DFT results

BeZnS₂ (Pmc2₁), (010) surface, thickness t = 6.3 Å / r²SCAN+D3(BJ) / ionization energy: 6.3 eV
Sc6RuTe2 (P31m), Y substituting for Sc (11-fold site), 1 in 18 / r2SCAN meta-GGA / lattice constant a: 7.715 Å / lattice constant c: 3.873 Å / mean distance from the doped site to its 11 nearest neighbours: 3.270 Å / change in volume per atom: 1.550 %
BeCd₃Te₂Se₂ (Cmm2) / PET-MAD-S 1.6 (machine-learned potential) / bulk modulus: 47 GPa
Li₃MoO₃F₃ (R3) / DFT (PBEsol) / elastic constant C44: 28.87 GPa / Poisson's ratio (Hill average): 0.268 / longitudinal speed of sound in a polycrystal: 5.509 km/s / transverse speed of sound in a polycrystal: 3.103 km/s / elastic Debye temperature: 474.2 K
CuF₃, neutral F-site vacancy (VF) in a sheet, 32-atom host supercell, F-rich regime / rMS-RPBEl (remark: doubtful: it includes the strain energy of another functional's geometry) / defect formation energy: 1.4 eV
Hf₄CN₃ (P3̄m1), (101̄0) surface, thickness t = 13.6 Å / r2SCAN meta-GGA / density of states within about 0.2 eV of the Fermi level: 0.256 states/eV per atom
MoIr₂Co (I4/mmm), (100) surface, thickness t = 7.6 Å / r2SCAN meta-GGA / mean distance to the nearest neighbour: 2.591 Å / distance between the film's outermost nuclei: 5.693 Å / shortest distance between two atoms: 2.573 Å
Ta₄Ru (I4/m) / HSE06 hybrid DFT / calculated band gap: 0.0 eV
CaYIr (F4̄3m), (110) surface, thickness t = 7.1 Å / TASK / electron affinity: 2.3 eV
Sc10SnSiSe8 (P4/m) / PET-OMAD-S (machine-learned potential) / bulk modulus: 81 GPa
NaLiMnI₄ (I4̄) / PET-OMat-S (machine-learned potential) / shear modulus (Hill average): 1.97 GPa / Young's modulus (Hill average): 5.32 GPa / elastic constant C11: 7.76 GPa / elastic constant C12: 4.07 GPa / elastic constant C13: 5.44 GPa / elastic constant C33: 7.67 GPa
Cu2SiSSe2 (Cmc21), (100) surface, 5.7 Å film / r2SCAN meta-GGA / surface energy: 0.2 J/m2